According to BEEF-vdW on rev-vdW-DF2 geometries, an ordered monolayer of the thiol C8H18S (R-SH → RS* + ½ H2, R = octyl) on Cu(110) (clean surface) (3.72 molecules/nm², 1 per cell) (remark: not checked against measurements; without the metal adatoms that real thiolates bind; a thicker slab binds a little more weakly) has a ΔE<sub>rxn</sub> per molecule (vs uncoated surface + gas, negative if favourable) of -1.60 eV. According to r²SCAN+rVV10, La/Cl co-substituted polar orthorhombic ZrO<sub>2</sub>, La at 3.12% of the cation sublattice and Cl at 1.56% of the anion sublattice (unstressed, one Zr<sub>31</sub>LaO<sub>63</sub>Cl SQS, uniform polarization inversion, SA-type oxygen displacement across the cation planes, Pbcm structure on the path) has a V<sub>TS</sub> per cation of 33.86 Å3 and a calculated VBM–CBM gap (at the transition state) of 4.18 eV.